Calculated properties

rev-vdW-DF2 run on Si-terminated hexagonal MoSi₂(101̄1) surface with one Si atom 4.5 Å below it replaced by Ag finished: vertical offset of Ag above the highest atoms of the clean substrate = -4.53 Å, Ag displacement from the ideal lattice site = 0.03 Å, distance between Ag and the closest Si atom = 2.55 Å, distance between Ag and the closest Mo atom = 2.68 Å, Bader charge of the silver atom = -0.46 e, maximal displacement magnitude among host atoms = 0.17 Å
rev-vdW-DF2 run on Ag in place of one Si atom 5.1 Å below the Si/Ti-terminated Ti5Si3(0001) surface finished: vertical offset of Ag above the highest atoms of the clean substrate = -5.08 Å, Ag displacement from the ideal lattice site = 0.06 Å, distance between Ag and the closest Ti atom = 2.64 Å, distance between Ag and the closest Si atom = 2.91 Å, Bader charge of the silver atom = -1.47 e, maximal displacement magnitude among host atoms = 0.13 Å